Computed values

When Bi6IrRh (space group P-1, #2) is calculated with r2SCAN+rVV10, the volume is 27.0 Å3/atom.